First-principles data

lanthanum titanium oxide (La4Ti3O12) (No. 148), Cd_La (6-fold site), site fraction 1/8 / r2SCAN+D3(BJ) / net spin moment of the cell 1 μB / largest spin moment on one atom 0.075 μB
H2MnAsO5 (C2/c), neutral Mn vacancy, 36-atom cell / GGA-PBEsol (remark: not the ground state) / net spin moment of the cell 9 μB / largest spin moment on one atom 2.481 μB
zinc hafnium oxide (Zn2HfO4) (No. 74), v_Hf^×, 28 atoms/cell / r²SCAN / net spin moment of the cell 4.001 μB
magnesium gallium aluminum oxide (Mg2Ga3AlO8) (No. 12), v_Mg^×, 28 atoms/cell / r²SCAN / net spin moment of the cell 2 μB / largest spin moment on one atom 0.402 μB